DFT (PBEsol) predicts that Cs₂PbF₂Br₄ (I4/mmm) (in the Cs₂PbF₂Cl₄ lattice) has an electron effective mass of 0.32 m0.
DFT-LDA gives C10H4Br2N4S4 (P21/c) an electron effective mass of 1.70 m0.
TASK predicts that C₇H₆N₂ (P2₁) has an electron effective mass of 3.41 m0.
DFT-LDA predicts that AlB₃P₃As (Cm) has an electron effective mass of 0.36 m0.
HSE06+D3(BJ) gives C₈H₁₂O₄ (P1̄) (6 GPa) an electron effective mass of 2.87 m0.
rev-vdW-DF2 gives RbVOBr₄ (C2) (remark: doubtful) an electron effective mass of 2.86 m0.
HSE06+D3 predicts that AlGa3S4Br4 (Cm) (on the lattice of AlGa3S4I4) has an electron effective mass of 0.45 m0.
r2SCAN meta-GGA predicts that NaSnF₂Br (P2₁/m) (in the NaSnF₂Cl lattice) has an electron effective mass of 0.64 m0.
DFT (PBEsol) gives 36H-SiC (P3m1) (+4.5% shear strain between [0001] and [11-20]) an electron effective mass of 0.53 m0. As measured, unstrained SiC (α, wurtzite, P63mc) has an electron mass of 0.6 m_e.
DFT (PBEsol) gives PbCd2SSe2 (Imm2) an electron effective mass of 0.27 m0.
HSE06+D3(BJ) gives C₂N₂O₆S₂ (C2/c) (remark: doubtful) an electron effective mass of 5.10 m0.
DFT (PBEsol) predicts that Ga₅AlP₂Sb₄ (C2) ((001) biaxial strain, ε_∥ = -2.4%, ε_⊥ = 0) has an electron effective mass of 0.10 m0.
r2SCAN+D3(BJ) gives C₃₂H₃₄N₂O₂S₂ (P1̄) (1.5 GPa) (remark: doubtful) an electron effective mass of 2.08 m0.
r2SCAN meta-GGA predicts that Y₂Si₂O₇ (P2₁/m) (shear strain of +6.75% between the [001] and [010] directions) has an electron effective mass of 0.49 m0.
HSE06 hybrid DFT gives Mo₂SnS₂Se₄ (P3m1) (remark: doubtful: the gap is so narrow that the bands may be inverted) an electron effective mass of 0.65 m0.
DFT-LDA gives Cu₃Al₂GaSe₆ (C2) an electron effective mass of 0.15 m0.
DFT-LDA gives HfSiO₄ (Cmmm) ((010) biaxial strain, ε = +2.4%) an electron effective mass of 0.48 m0.
DFT (PBEsol) gives ordered MgCu₂Si₀.₅Ge₀.₅S₃Se (Cm) (20 GPa) an electron effective mass of 0.59 m0.
DFT-LDA predicts that SrPbBi₄O₈ (Cm) has an electron effective mass of 0.49 m0.
vdW-DF predicts that Li₂CaMgBr₆ (R3) has an electron effective mass of 0.39 m0.
r2SCAN meta-GGA predicts that ordered Ga₀.₄Al₀.₆As₀.₂Sb₀.₈ (Cm) (uniaxial strain ∥ [010]: -1%) (remark: doubtful) has an electron effective mass of 0.16 m0.
vdW-DF-cx gives LaYAl₂O₆ (P4/mmm) an electron effective mass of 0.49 m0.
DFT (PBEsol) gives CsAlSe₂O₈ (P3̄m1) (8 GPa) an electron effective mass of 0.50 m0.
r2SCAN+D3(BJ) gives F (R3̄m) (4 GPa) (remark: doubtful: two programs disagree under rVV10) an electron effective mass of 1.28 m0.